At the DFT-LDA level, a CaTiO₃-based perovskite alloy with 2 Na on the Ca sublattice and 2 Ta on the Ti sublattice per 8 formula units (disorder modeled by one quasirandom supercell at zero stress) (remark: not checked against measurements; the perovskite cell's tilts and polarity may come from its cation order) shows an energy with respect to 0.75 CaTiO₃ + 0.25 NaTaO₃ in their perovskite phases of 41.8 meV per formula unit.